{"compound": "oxygen-vacancy–hydrogen complex near the interface of an amorphous HfO2 film on amorphous In3GaZn2O8", "system": "within non-crystalline In3GaZn2O8, 2.9 Å from interface no. 1", "method": "hybrid DFT (HSE06)", "remark": "one site in one model; the passivant doesn't stay bonded at the defect; its depth differs with its charge", "net spin moment (charge state +3) [μB]": 0.00, "length of the H atom's shortest bond, to O (charge state +3) [Å]": 0.998, "intrinsic atomic orbital (IAO) charge of the H atom (charge state +3) [e]": 0.37}
{"compound": "O_i point defect near the interface of a-SiO2 on a-InGaZnO4", "system": "interface #2, 6.2 Å into a-InGaZnO4, bonds: In ×1, O ×1, Zn ×1 for charge +2 and Ga ×2, In ×1, Zn ×1 for charge -2", "method": "hybrid DFT (HSE06)", "remark": "one site in one model; the defect moves or rebonds away from this site", "net spin moment (charge state 0) [μB]": 0.00, "length of the O atom's shortest bond, to Zn (charge state 0) [Å]": 1.934, "intrinsic atomic orbital (IAO) charge of the O atom (charge state 0) [e]": -1.12}
{"compound": "V_O near the interface of an amorphous Al2O3 layer on bixbyite In2O3(001)", "system": "7.3 Å into the bixbyite In2O3 from interface 1, at a site bonded to 4 In", "method": "hybrid DFT (HSE06)", "remark": "one site in one model", "net spin moment (charge state +2) [μB]": 0.00, "shortest distance across the vacancy, In-In (charge state +2) [Å]": 3.61}
{"compound": "oxygen-vacancy–nitrogen complex near the interface of an amorphous Al2O3 film on amorphous InGaZnO4", "system": "within non-crystalline Al2O3, 0.6 Å from interface no. 1", "method": "hybrid DFT (HSE06)", "remark": "one site in one model", "net spin moment (charge state 0) [μB]": 1, "length of the N atom's shortest bond, to Al (charge state 0) [Å]": 1.875, "intrinsic atomic orbital (IAO) charge of the N atom (charge state 0) [e]": -0.76, "largest Hirshfeld spin of one atom, on N (charge state 0) [μB]": 0.72}
{"compound": "an O dangling bond (backed by three Hf) near the interface of amorphous HfO2 on monolayer WS2", "system": "1.5 Å into the amorphous HfO2 from interface 2", "method": "HSE06+D3(BJ)", "remark": "one site in one model; the defect moves or rebonds away from this site", "net spin moment (charge state +1) [μB]": 0.00, "length of the O atom's shortest bond, to O (charge state +1) [Å]": 1.463, "intrinsic atomic orbital (IAO) charge of the O atom (charge state +1) [e]": -0.45}
{"compound": "Al on S's site in free-standing monolayer 2H-MoS2", "method": "hybrid DFT (HSE06)", "remark": "such sites, shapes and spins missed their lab check", "net spin moment (charge -1) [μB]": 0.0, "distance from the Al atom to its nearest neighbour, Mo (charge -1) [Å]": 2.48, "Bader charge of the Al atom (charge -1) [e]": 1.51, "net spin moment (charge -2) [μB]": 1, "distance from the Al atom to its nearest neighbour, Mo (charge -2) [Å]": 2.62, "Bader charge of the Al atom (charge -2) [e]": 1.12}
{"compound": "V_C near the interface of SiO2 on the polar faces of 4H-SiC", "system": "in 4H-SiC, 3.1 Å from interface 2 on the C face (000-1) facing SiO2, bonded to 4 Si", "method": "hybrid DFT (HSE06)", "remark": "one site in one model", "net spin moment (charge state -2) [μB]": 0.00, "shortest distance across the vacancy, Si-Si (charge state -2) [Å]": 2.65}
{"compound": "regular Si-Si bond with added 2 H near the interface of SiO2 on Si(001)", "system": "within non-crystalline SiO2, 0.2 Å from interface no. 2", "method": "hybrid DFT (HSE06)", "remark": "one site in one model; the passivant doesn't stay bonded at the defect; the defect moves or rebonds away from this site", "net spin moment (charge state +1) [μB]": 1, "largest Hirshfeld spin of one atom, on Si (charge state +1) [μB]": 0.51}
{"compound": "an As dangling bond (backed by one Al, one Ga and one In) with added H near the interface of Al2O3 on As-terminated In0.5Ga0.5As(001)", "system": "0.8 Å into the In0.5Ga0.5As from interface 2, the lower As-terminated (001) face of In0.5Ga0.5As against Al2O3", "method": "hybrid DFT (HSE06)", "remark": "one site in one model", "net spin moment (charge state 0) [μB]": 0.00}
{"compound": "Ga dangling bond (backed by three N) with Ge in place of the Ga near the interface of SiO2 on the polar faces of GaN", "system": "at a depth of 0.7 Å in GaN, measured from interface 1 between its Ga face (0001) and SiO2", "method": "hybrid DFT (HSE06)", "remark": "one site in one model", "net spin moment (charge state 0) [μB]": 0.00, "length of the Ge atom's shortest bond, to N (charge state 0) [Å]": 1.993, "intrinsic atomic orbital (IAO) charge of the Ge atom (charge state 0) [e]": 0.68}
{"compound": "Fe substitutional at the Hf site of freestanding single-layer 1T-HfS2", "method": "hybrid DFT (HSE06)", "remark": "such sites, shapes and spins missed their lab check", "net spin moment (charge +2) [μB]": 4, "distance from the Fe atom to its nearest neighbour, S (charge +2) [Å]": 2.29, "Bader charge of the Fe atom (charge +2) [e]": 1.31, "net spin moment (charge +1) [μB]": 5, "distance from the Fe atom to its nearest neighbour, S (charge +1) [Å]": 2.39, "Bader charge of the Fe atom (charge +1) [e]": 1.38}
{"compound": "a vacancy of S beside a vacancy of S in the same plane in free-standing monolayer GaS", "method": "hybrid DFT (HSE06)", "remark": "such sites, shapes and spins missed their lab check", "net spin moment (charge +2) [μB]": 0.0, "net spin moment (charge +1) [μB]": 1, "net spin moment (charge 0) [μB]": 0.0, "net spin moment (charge -1) [μB]": 1, "net spin moment (charge -2) [μB]": 0.0}